First-principles data

With transition-state theory on optB88-vdW//r²SCAN+rVV10, we obtain for the reaction Mo(MeCp)(CO)2(NO) → O* + C8H7MoNO2* (Mo(MeCp)(CO)2(NO) = dicarbonyl(methylcyclopentadienyl)(nitrosyl)molybdenum) at a full inhibitor layer of acetic acid (bound by AcOH → C2H3O* + O* + ½ H2; 3.9 per nm²), less one molecule per cell, on bare Mo(110) (1.54 nm² cell, gas at 10 Pa) (remark: not checked against measurements; an unconfirmed saddle; with estimated vibrations) a log10(r$_{net}$ / s⁻¹) per site at 150 °C, competing reactions neglected of 4.2, a log10(r$_{net}$ / s⁻¹) per site at 250 °C, competing reactions neglected of 4.2 and a log10(r$_{net}$ / s⁻¹) per site at 350 °C, competing reactions neglected of 4.1. With r²SCAN+rVV10, we obtain for the band of the O-H stretch of hydrogen-bonded OH bonded to three Al (5 modes per cell) on hydroxylated α-Al$_{2}$O$_{3}$(1$\bar{1}$02) slab bearing 4.1 terminal and 4.1 bridged OH per square nanometer of surface (1.2 nm² cell) a d$_{avg}$ of the bonds involved in the stretching mode of 1.013 angstrom, a Cartesian IFC between the bonded atoms in the bond direction of 28.9 eV/Å² and a d(H···O) of 1.65 angstrom. Calculations on the MoO$_{2}$(NH)Br$_{2}$(a) + H(a) → MoO$_{2}$(NH)Br(a) + HBr(a) step on a β-Mo$_{2}$N(001) slab with both Mo and N in the terminating layer with r²SCAN+rVV10//rev-vdW-DF2 (remark: this method puts whole depositions too far uphill; the program warned about an electronic state) yield a reaction energy E$_{rxn}$, non-interacting separate adsorbates of 0.84 eV. Calculations on the reaction [C2H3O2]* + MoF6 → F* + [C2H3O2]MoF5* at a full inhibitor layer of acetic acid (bound by AcOH → C2H3O2* + ½ H2; 7.4 per nm²) on bare W(110) (1.48 nm² cell, gas at 10 Pa) with transition-state theory on rev-vdW-DF2//r²SCAN+rVV10 (remark: not checked against measurements; each molecule is taken to wait as the bound ion; the adsorbed precursor is ionized, so this holds only at about one per cell; with estimated vibrations) yield an Arrhenius activation energy E$_{a}$ with the adsorbed state as initial state, T = 400 °C of 3.56 eV and a log10 of the first-order rate constant for reaction of the adsorbed species, in s⁻¹, at 400 °C of -14.7. Calculations on the band of the bend of SH bonded to Hf (mixed with the torsion of OH bonded to Si; one mode per cell) at the reacting site after the step O-HfCl3* + H2S → O-HfCl2(SH)* + HCl (earlier: HfCl4 binds at O-H and loses Cl as HCl) on Q³ α-cristobalite SiO$_{2}$(101) surface (4.9 SiOH nm⁻²) (1.6 nm² cell) with r²SCAN+rVV10 (remark: such values missed their lab check in r2SCAN+rVV10; the product may have lower forms) yield a harmonic frequency of 611 cm^-1 and a harmonic wavenumber after deuteration (H → D) of 444 cm^-1. Calculations on a C atom (in CO2; bonded to 2 O, and to O of the surface) of reacted CO2 (turned into CHO3 (with OH from the slab, on In and Zn)) on amorphous InGaZnO$_{4}$ surface with OH at an areal density of 6.9 nm⁻² (coverage 0.86 per nm²) with r²SCAN ΔSCF on r²SCAN+rVV10 geometries (remark: its lab check passed, but had no case like this; one small patch, and a learned potential made the glass; the surface is metastable, as it has a lower form; other products may be lower; less sure, as electrons probably drifted into a level that the hole pulls down) yield a C 1s BE (vs. E$_{vac}$ of the adsorbate-free surface, one-point calibration to experiment) of 294.87 eV. Calculations on the Si adatom on Ni/Si-terminated fluorite NiSi2(331) (ideal cut, lowest-energy termination) with DFT-PBEsol (remark: the same calculation in r2SCAN missed its lab check on pure metals' adatoms; which defect holds an off-stoichiometry is unsure; this ideal face wouldn't be stable in equilibrium) yield an activation energy Q for [$\bar{1}$10] diffusion, formation plus migration, at exact stoichiometry and 300 °C of 0.89 eV and a diffusion activation energy normal to [$\bar{1}$10], including the defect formation energy, for the stoichiometric crystal at 300 °C of 0.95 eV. Calculations on gaseous ZrCl3(OCH2CF3) with PBE0-D3(BJ) yield a permanent dipole moment of 2.51 D, an ε$_{HOMO}$ of -9.42 eV, a computed frontier orbital energy gap of 7.28 eV, a ZPE correction to the electronic energy of 134.4 kJ mol⁻¹, a S°_298 of 487 J/(mol K) and a harmonic wavenumber of the strongest infrared band of 1226 cm^-1.